First-principles data

DFT (PBEsol) predicts that CsNO2 (space group Cm) has a static permittivity of 5.7.

DFT (PBEsol) predicts that Ca8BaAs5P (space group P1, no. 1) has a static permittivity of 16.5.

r2SCAN+D3(BJ)-ATM gives TiS2Br2 (space group C2/m, no. 12) (remark: doubtful) a static permittivity of 8.3.

DFT (r2SCAN) gives Sn2SeS3 (space group R-3m) (-1.2% biaxial strain in the (0001) plane) (remark: doubtful) a static permittivity of 13.2.

r2SCAN+D3(BJ) predicts that Sr4TeSe3 (space group Pmmm) has a static permittivity of 10.7.

DFT (PBEsol) predicts that GaLi2BSe4 (space group I-4, no. 82) has a static permittivity of 8.7.

DFT (r2SCAN) gives Ba2H3Br (space group P-3m1) a static permittivity of 10.5.

DFT (r2SCAN) gives potassium hexafluorostannate(IV) (space group P-31m, no. 162) a static permittivity of 4.7.

r2SCAN+D3(BJ)-ATM gives NaIrS2 (space group P-3m1) a static permittivity of 10.4.

DFT (PBEsol) gives LiCu3TiTe4 (space group P-43m) (+4.5% biaxial strain in the (111) plane, other dimensions held) a static permittivity of 10.6.

DFT (r2SCAN) gives lanthanum fluoride sulfide (space group P63/mmc, no. 194) a static permittivity of 20.0.

DFT (r2SCAN) predicts that CdCaBaS3 (space group Cmcm, no. 63) has a static permittivity of 13.5.

r2SCAN+D3(BJ) gives zinc(II) oxide (space group F-43m, no. 216) (remark: doubtful) a static permittivity of 9.1. In the lab, ZnO (wurtzite, P63mc) shows a static permittivity of 8.5 (298 K).

DFT (PBEsol) gives Rb2NaLiS2 (space group P-4m2) a static permittivity of 10.3.

r2SCAN+D4 gives cubic diamond (carbon) (+1.2% uniaxial strain parallel to [111]) a static permittivity of 5.8. As measured, unstrained C (diamond, Fd-3m) has a static permittivity of 5.6 (at MHz).

DFT (PBEsol) gives PbRaSeO6 (space group P312, no. 149) a static permittivity of 13.5.

DFT (r2SCAN) predicts that MgLu2SnO6 (space group R-3) (on the lattice of MgLa2SnO6) has a static permittivity of 15.3.

DFT (PBEsol) predicts that HfAg3KSe4 (space group P-43m, no. 215) has a static permittivity of 6.5.

DFT (PBEsol) predicts that NaKRbCsS2 (space group Pmm2, no. 25) has a static permittivity of 11.6.

DFT (r2SCAN) predicts that potassium hexafluorotantalate (space group R-3, no. 148) has a static permittivity of 3.4.

DFT (r2SCAN) gives BiKO2 (space group C2/c, no. 15) (biaxial ε_∥ = +1%, (010) plane) a static permittivity of 13.4.

DFT (r2SCAN) predicts that KGeH3 (space group P21/m) has a static permittivity of 6.8.

PBEsol+D3(BJ) predicts that Li2HgI4 (space group I-42m) (at 0.5 GPa) has a static permittivity of 7.4.

DFT (r2SCAN) gives Cu4TiTe4 (space group I-42m) (at 4 GPa) a static permittivity of 13.1.

r2SCAN+D3(BJ)-ATM gives hafnium orthosilicate (space group P4/nbm, no. 125) a static permittivity of 15.0. In experiments on HfSiO4 (amorphous), the static permittivity is 15.

DFT (PBEsol) gives ZnNa2SiSe4 (space group I-4, no. 82) a static permittivity of 10.3.

DFT (r2SCAN) predicts that ZnCdMg2Te4 (space group P-4m2, no. 115) (+3% biaxial (110) strain at constant perpendicular cell length) has a static permittivity of 9.7.

DFT (PBEsol) predicts that ZrTlLiF6 (space group P312, no. 149) (biaxial ε_∥ = -1.5%, (0001) plane) has a static permittivity of 9.7.

DFT (r2SCAN) predicts that Zn3Cd2S2Se3 (space group Imm2, no. 44) (-2.25% uniaxial deformation along [010], cell otherwise fixed) has a static permittivity of 9.3.

DFT (PBEsol) predicts that YCd2SbO6 (space group R3, no. 146) (in the unit cell of Cd2YBiO6) has a static permittivity of 18.7.

DFT (r2SCAN) predicts that CaCdAl8O14 (space group C2) (-0.75% uniaxial strain along [010]) has a static permittivity of 8.7.

DFT (PBEsol) gives Sr2Ca2SbBiO (space group I4mm, no. 107) (-2% uniaxial strain parallel to [001]) (remark: doubtful) a static permittivity of 20.4.